Q: What does r²SCAN+rVV10 give for a 2-atom Mg cluster on Ir(111) (lowest flat-lying form)?
A: The shortest Mg-Mg distance within the cluster is 3.37 Å, the shortest distance to a surface Ir atom is 2.60 Å, the net Bader charge on the cluster is 2.67 e, the net Hirshfeld spin moment on the cluster is 0.0 μB and the adhesion energy against the free cluster frozen in this shape (positive if bound) is 5.67 eV.

Q: What does hybrid DFT (HSE06) give for V_O + F near the Al2O3/GaN(0001) interface (a-Al2O3/GaN(000-1) N-face, interface 2, 1.1 Å into the a-Al2O3) (remark: one site in one model; a nearby site is lower; a lower state of another sort isn't counted; a lower structure may be missing; not checked against measurements)?
A: The binding energy (positive if bound) relative to interstitial F 5.2 Å into the amorphous Al2O3 (Fermi level at the VBM of GaN) is 3.67 eV.

Task: estimate the DFT (r2SCAN) result for a Zn atom (neighbours O at 1.84, 1.89 and 1.98 Å; nearest metal In at 3.09 Å; 2.76 Å from the defect) at an O vacancy (charge +2; the missing O was bonded to 2 In and 1 Zn; nearest metals In at 2.3 Å, Zn at 2.6 Å, Zn at 2.8 Å, In at 2.9 Å and Zn at 3.2 Å) in amorphous mixed oxide of indium, gallium and zinc in the atomic proportions 2:1:2 (remark: not checked against measurements; a learned potential made the glass; without the cell's charged background, about 0.2 eV higher per unit of positive charge; with the core hole its sign may differ).
Answer: initial-state Zn 1s binding-energy shift (relative to its element's mean in the defect-free film) 1.06 eV and initial-state Zn 1s binding-energy shift (relative to the same atom without the defect) 1.13 eV

Q: What does r²SCAN ΔSCF on r²SCAN+rVV10 geometries give for a C atom (in a molecule with no bond to the surface; bonded to N and 3 C; one of 2 alike) of intact adsorbed W(NtBu)2(NMe2)2 on β-Si3N4(0001) slab terminated by 6.0 NH2 and 6.0 NH per square nanometer of surface (at a coverage of 0.67/nm²) (remark: not checked against measurements)?
A: The core-level C 1s binding-energy shift (relative to C bonded to N and 3 C in gaseous W(NtBu)2(NMe2)2) is -0.77 eV, the initial-state part of the C 1s shift (relative to C bonded to N and 3 C in gaseous W(NtBu)2(NMe2)2) is -0.08 eV and the final-state (screening) part of the C 1s shift (relative to C bonded to N and 3 C in gaseous W(NtBu)2(NMe2)2) is -0.69 eV.

Task: estimate the PBEsol on HSE06+D3(BJ) geometries result for interstitial H (charge +1; 1.7 Å into the amorphous HfO2 from the interface; nearest its centre are H at 0.0 Å, O at 1.0 Å and O at 2.0 Å) in a stack of amorphous HfO2 on monolayer WSe2 (remark: atoms' shifts narrowly missed their lab check; one small model of the interface; includes a wider rearrangement of the stack).
Answer: initial-state O 1s binding-energy shift caused by the defect (one atom 1.0 Å from the defect's centre) 1.09 eV, initial-state O 1s binding-energy shift caused by the defect (one atom 2.0 Å from the defect's centre) 0.31 eV, initial-state Hf 4f binding-energy shift caused by the defect (one atom 2.5 Å from the defect's centre) 0.29 eV, initial-state Hf 4f binding-energy shift caused by the defect (one atom 2.6 Å from the defect's centre) 0.04 eV, initial-state O 1s binding-energy shift caused by the defect (one atom 2.7 Å from the defect's centre) 0.19 eV and initial-state Hf 4f binding-energy shift caused by the defect (one atom 2.7 Å from the defect's centre) 0.09 eV

Q: What does PBEsol ΔSCF on r²SCAN+rVV10 geometries give for a surface O atom (bonded to 2 Hf, and to Hf of the adsorbate; accepting an H bond from O; 0.4 Å below the adsorbate-free surface's top heavy atom) beside intact adsorbed HfCl4 on aminated monoclinic HfO2(001), with 3.8 bridging NH2 and 3.8 bridging OH per nm² (coverage 0.95 per nm²) (remark: its lab check passed, but had no case like this; the surface is metastable, as it has a lower form)?
A: The core-level O 1s binding energy (from the vacuum level of the adsorbate-free surface, calibrated to one measured line) is 535.15 eV and the core-level O 1s binding-energy shift (relative to the substrate's own line) is 0.34 eV.

Task: estimate the RPBE result for Cl replacing N at the (10-12) twin boundary in TaN with the WC structure (1 solute atom per 0.69 nm²) (remark: not checked against measurements).
Answer: segregation energy from a substitutional site in bulk TaN (negative if bound) (most stable site) -2.39 eV

Q: What does PBE0-D3(BJ)//ωB97X-D3(BJ) give for the reactant complex of the gas-phase reaction Hf(CH3O)(MeCp)2(CH3) + HOSiH2OSiH2OH → Hf(OSiH2OSiH2OH)(CH3O)(MeCp)2 + CH4 (singlet; path: direct proton transfer from the second OH; second reactant: a molecular model of a pair of neighbouring silanols; surface modeled: silica) (remark: not checked against measurements)?
A: The enthalpy at 298 K relative to the separated reactants is -58.7 kJ/mol.

Q: What does rev-vdW-DF2 give for SiH2I on the Co-precovered (20.5 atoms nm⁻²), Co/Si-terminated CoSi(100) surface (surface cell area 1.17 nm²) (remark: an adsorbed state may be short-lived)?
A: The net Bader charge on the adsorbate is -0.09 e, the work function change on adsorption is -0.19 eV and the highest harmonic wavenumber of the adsorbate is 1487 cm-1.

Q: What does HSE06//r²SCAN+rVV10 give for the reaction NH2(surface) + HBr(g) → Br(surface) + NH3(g) on Br-for-NH2 exchanged GaN(10-10) at 1.0 per nm², with one NH2 on each top Ga and one H on each top N before the exchange (0.99 nm² surface cell) (remark: not checked against measurements)?
A: The mean reaction energy (from zero up to this coverage) is -1.19 eV.

Q: What does DFT (r2SCAN) give for the complex formed by a missing Te atom and Al incorporated on the Zn sublattice in cubic zinc telluride (charge +1, Cs symmetry, local vibrational mode: the highest of 4) (remark: the structure may be metastable in r2SCAN)?
A: The share of the mode's kinetic energy (on the defect's Al) is 0.82, the share of the mode's kinetic energy (on a Zn 2.60 Å from the defect's Al) is 0.13 and the angle of the motion from a ⟨110⟩ direction (for the defect's Al) is 5 degrees.

Q: What does DFT (r2SCAN) give for NbAl3 (niobium trialuminide) (I4/mmm, no. 139) (D0₂₂ structure, equibiaxial tension in (100), normal direction relaxed)?
A: The lowest phonon frequency (over a small supercell's wavevectors without the translations, negative if imaginary, at 6% biaxial strain) is 3.27 THz and the lowest phonon frequency (over a small supercell's wavevectors without the translations, negative if imaginary, at 8% biaxial strain) is 2.68 THz.

Q: What does r²SCAN ΔSCF on r²SCAN+rVV10 geometries give for a surface O atom (bonded to 2 H and Zn; donating 2 H bonds to O; 0.6 Å above the adsorbate-free surface's top heavy atom) beside intact adsorbed hexafluoroacetylacetone (enol) on hydroxylated w-ZnO(0001) with a bridging OH coverage of 5.6 nm⁻² (at a coverage of 0.92/nm²) (remark: its lab check passed, but had no case like this; the slab has an unscreened polarization field; a bond of the surface opens)?
A: The final-state (screening) part of the O 1s shift (relative to the substrate's own line) is 1.74 eV.

Task: estimate the DFT-PBEsol result for Ru replacing Ni at the (101) twin boundary in NiSi with the MnP structure (1 solute atom per 1.01 nm²) (remark: not checked against measurements).
Answer: segregation energy from a substitutional site in bulk NiSi (negative if bound) (most stable site) 0.11 eV

Task: estimate the r²SCAN+rVV10 with HSE06 band edges result for Nb incorporated on the In sublattice in ordered In0.75Al0.25As (P-43m, no. 215) (ordered compound, μi set to the pure elements) (remark: not checked against measurements).
Answer: formation energy with Fermi level in mid gap 1.35 eV and most stable charge with Fermi level in mid gap 1 e

Q: What does DFT-PBEsol give for rock-salt MgO with 1 Zr and 2 Li on Mg sites in a 16-formula-unit supercell (zero-stress geometry with Cm symmetry, lowest-energy atomic arrangement found, axes chosen so that apc ≤ bpc ≤ cpc) (remark: the same calculation in r2SCAN+rVV10 missed its lab check)?
A: The soft-mode frequency along a is 312 cm-1, the soft-mode frequency along b is 308 cm-1, the soft-mode frequency along c is 308 cm-1, the soft-mode share of the ionic permittivity along a is 0.10, the soft-mode share of the ionic permittivity along b is 0.14 and the soft-mode share of the ionic permittivity along c is 0.15.

Task: estimate the DFT (LDA) result for a bilayer of GaSe-type Ga2SeTe (Te-Ga-Ga-Se from the bottom) on SnSe2 in AbC AbbA stacking (stacking listed bottom to top, anions in uppercase, layers strained to a common in-plane lattice constant) (remark: not checked against measurements; rough, as the gap is nearly or fully closed).
Answer: valence band maximum relative to the vacuum above -5.323 eV and conduction band minimum relative to the vacuum above -5.338 eV

Q: What does HSE06-D3(BJ)//r²SCAN+rVV10 give for the etch step (*O)2SiF2 + CF3(g) → (*O)SiF2(CF3) + *O• (CF3• breaking the Si-O back bond, from the Si side; once the site has reacted with 1 HF) on F-covered amorphous SiO2 (4.1 F atoms/nm²) (1.45 nm² cell, Si site starting with 1.56 and 1.57 Å bonds to F and 1.60 and 1.60 Å bonds to O) (remark: not checked against measurements; one patch of a glass that a learned potential made; one site of one small amorphous model; the surface is metastable, as it has a lower form)?
A: The adsorption energy before reaction (negative if bound) is -0.17 eV and the reaction energy (from the separated reactants to the product) is 2.33 eV.

Q: What does r²SCAN-D4/SMD//B3LYP-D4 give for the reaction in which HO2⁻ in water oxidizes the silicon–silicon bond of the Si model cluster Si(SiH3)(OH)2-SiH3 (stepwise oxidation mechanism, 4 additional explicit waters, etchant concentration 1 mol/L) (remark: this method missed its lab check; the change with temperature is unreliable)?
A: The log10 of the Eyring rate per bond in s⁻¹ (80 °C, 1 mol/L of etchant) is 7.6.

Q: What does rev-vdW-DF2 give for Rh(acac)2 → Rh(acac) + acac (all species adsorbed on Rh(100)) (acac: acetylacetonate) (remark: DFT didn't follow the whole path)?
A: The Rh-O distance in the transition state (breaking bond) is 2.35 Å, the magnitude of the transition state's imaginary frequency (rigid slab) is 48 cm-1, the net Bader charge on the adsorbate in the transition state is -0.59 e and the zero-point correction to the forward barrier is -0.04 eV.

Task: estimate the DFT (r2SCAN) result for an O atom (bonded to 3 Ga; 3.15 Å from the defect) (the lower in coupling of 2 such) at an O vacancy holding two H (charge +2; as one H on metal and a hydroxyl; the missing O was bonded to 3 Ga; nearest metals Ga at 1.7 Å, Ga at 2.1 Å, Ga at 2.9 Å, Ga at 3.3 Å and Ga at 3.4 Å) in amorphous Ga2O3 (remark: such values missed their lab check; a learned potential made the glass).
Answer: quadrupole coupling C_Q of ¹⁷O 4.69 MHz and field-gradient asymmetry η 0.78

Q: What does DFT (r2SCAN) give for interstitial H near the interfaces of the ZrO2/SiO2 stack on Si(001) (0.7 Å into the amorphous SiO2 from interface 1, the upper (001) face of Si against SiO2, bonded to 2 Si at charge +1, bonded to 1 Zr at charge -1, Fermi level at the VBM of Si, against H2 molecules) (remark: one site in one model; its rebonding leaves an atom further out short of a bond; not checked against measurements)?
A: The formation energy (charge 0) is 1.22 eV.

Q: What does HSE06 on r²SCAN geometries give for a Zn atom (bonded to 4 O; 3.81 Å from the defect) at interstitial H (charge -1; as a hydroxyl; nearest metals Zn at 2.4 Å, Zn at 2.5 Å, Ga at 2.9 Å, Ga at 3.2 Å and In at 3.3 Å) in amorphous mixed oxide of indium, gallium and zinc in the atomic proportions 3:1:2 (remark: such values missed their lab check; a learned potential made the glass; it may ionize in a larger cell; metals trap two of the electrons, and in HSE06 such forms are almost never as stable as charge +1; includes a lasting rearrangement of the glass)?
A: The quadrupole coupling C_Q of ⁶⁷Zn is 14.1 MHz.

Task: estimate the DFT-PBEsol result for gallium- and scandium-doped Pca2_1 Hf0.5Zr0.5O2 with the two dopants on 3.12% and 3.12% of the cation sites respectively and 1.56% of the O sites vacant for charge compensation (0 GPa, Hf15Zr15GaScO63 quasirandom supercell, single configuration, single domain, 1-axis on the long axis, 3-axis on the polarization vector as defined from cubic fluorite) (remark: not checked against measurements).
Answer: elastic constant C44 74 GPa, elastic constant C55 74 GPa and elastic constant C66 112 GPa